AlScN2 (space group P3m1, #156) by PBE (remark: doubtful) -> hole conductivity effective mass (directional harmonic mean) 5.608 m_e